{"compound": "RaCu", "space_group": "P6₃/mmc, hexagonal", "system": "(0001) surface plane", "method": "r2SCAN+rVV10", "work function [eV]": 2.55}
{"compound": "Ho2Co2Ga", "space_group": "Immm", "system": "(011) surface", "method": "r2SCAN", "work function [eV]": 3.91}
{"compound": "Mg₃In₂Ge₃", "space_group": "Pnma, orthorhombic", "system": "(201) surface plane", "method": "PBEsol", "work function [eV]": 4.25}
{"compound": "Pd₅S₂", "space_group": "C2/c, monoclinic", "system": "(100) surface plane", "method": "r2SCAN", "work function [eV]": 5.24}